First-principles data

When a neutral V_Ge center (site 2 of 3) in Ca2Pt3AuGe4 (P-4m2) (supercell size: 30 atoms) is calculated with HSEsol, the density of states within about 0.4 eV of the Fermi level is 0.342 states/eV per atom.
We ran r2SCAN on Hf3Ru4Fe (P4/mmm) and found that its density of states within about 0.4 eV of the Fermi level is 0.299 states/eV per atom, its spin polarisation near the Fermi level is 16.61 % and its largest spin moment on one atom is 3.479 μB.
We ran MS-PBEl on Ba6GaBi2 (P-62m) and found that its density of states within about 0.4 eV of the Fermi level is 1.006 states/eV per atom.
When a Co_Cr center in VCr2Mn3 (P4/mmm) (substitution level 1/8) is calculated with r²SCAN+rVV10 (remark: doubtful: the cells may be in different spin or electronic states, so their differences needn't come from the stated change), the density of states within about 0.4 eV of the Fermi level is 0.507 states/eV per atom.
We ran HSE06 on YMnPt6 (P4/mmm) and found that its density of states within about 0.4 eV of the Fermi level is 0.489 states/eV per atom, its spin polarisation near the Fermi level is 1.11 % and its largest spin moment on one atom is 4.364 μB.
We ran mBEEF on a neutral Ba_Zr center (site 2 of 3) in Ba2Zr6O13 (C2/m) (supercell size: 42 atoms) and found that its density of states within about 0.4 eV of the Fermi level is 0.091 states/eV per atom.
When MoAl3Cu2 (Imm2) is calculated with HSE06, the density of states within about 0.4 eV of the Fermi level is 0.238 states/eV per atom.
When a Ge_In center in Mg2NbRh4In (P4/mmm) (substitution level 1/4) is calculated with SG4, the density of states within about 0.4 eV of the Fermi level is 0.395 states/eV per atom.
When a neutral Ti_Mo center (site 2 of 3) in TiMo3Te8 (Pmm2) (supercell size: 24 atoms) is calculated with rVV10, the density of states within about 0.4 eV of the Fermi level is 0.742 states/eV per atom.
We ran r²SCAN+rVV10 on Mn8Os2SiGe (C2/m) and found that its density of states within about 0.4 eV of the Fermi level is 0.672 states/eV per atom, its spin polarisation near the Fermi level is -0.53 % and its largest spin moment on one atom is 3.428 μB.
When a neutral Zn_Cr center in ZnB2CrO6 (R-3) (supercell size: 40 atoms) is calculated with PBEsol, the density of states within about 0.4 eV of the Fermi level is 0.274 states/eV per atom, the spin polarisation near the Fermi level is 91.83 %, the net spin moment of the cell is 4 μB and the largest spin moment on one atom is 1.426 μB.
When a neutral V_Sn center in Sr3RhIn3Sn2 (P31m) (supercell size: 27 atoms) is calculated with r²SCAN+SOC (remark: doubtful: the average over energy may be far from the value at the Fermi level itself, and can even change the other way), the density of states within about 0.4 eV of the Fermi level is 0.514 states/eV per atom.
When TaPtCu4 (F-43m) is calculated with SOGGA, the density of states within about 0.4 eV of the Fermi level is 0.436 states/eV per atom.
When TiTaSn4 (I4/mcm) is calculated with r2SCAN, the density of states within about 0.4 eV of the Fermi level is 0.572 states/eV per atom.
We ran HSE06 on a neutral Ga_Au center (site 2 of 4) in Au4Ga3Sn3 (P3m1) (supercell size: 40 atoms) and found that its density of states within about 0.4 eV of the Fermi level is 0.290 states/eV per atom.
We ran PBEsol on LiRuO3 (C2/m) and found that its density of states within about 0.4 eV of the Fermi level is 0.454 states/eV per atom.